Computed values

* pre-reaction complex of the gas-phase reaction CH3CH2SH + Si(O)(OSiH3)3 → CH2CH2SH + Si(OH)(OSiH3)3, doublet; second reactant: a molecular model of a non-bridging oxygen, which is an Si-O radical; surface modeled: silica: PBE0-D3(BJ)//ωB97X-D3(BJ) (remark: not checked against measurements) enthalpy relative to the separated reactants at 298 K -76.5 kJ mol⁻¹
* interstitial O2 molecule in a-GaZnO with Ga:Zn = 1:5, at a site beside a void where it rests at charge 0 as a triplet O2 molecule, with O bonded to Zn at 2.44 Å, and O bonded to Zn at 2.40 Å: DD-PBE0 (remark: a learned potential made the glass; not checked against measurements, and a related check on crystals missed; one site in one model) defect correlation energy U_eff 0.14 eV
* bare Mo(110), Hf atom (in Cl3Hf; bonded to 3 Cl, and to 4 Mo of the surface) of the adsorbed product of the step HfCl4 → HfCl3* + Cl*, coverage 0.89 per nm²: r2SCAN ΔSCF on r2SCAN+rVV10 geometries (remark: its lab check passed, but had no case like this; its calibration, in a metal, may not carry over; the product may have lower forms; less sure for a transition metal in a compound) Hf 4f7/2 core-level binding energy relative to EF (calibrated against one experimental peak) 15.44 eV
* heavily boron-doped germanium (Fd-3m, 3.12% of sites substituted, 1.4×10²¹ cm⁻³), periodic arrangement of neutral dopant atoms, undoped bulk r2SCAN cell dimensions, without spin-orbit coupling, E_CBM evaluated at L: DFT (r2SCAN) (remark: not checked against measurements) E_VBM − EF of the pure host at equal hole concentration with a homogeneous compensating background charge 0.492 eV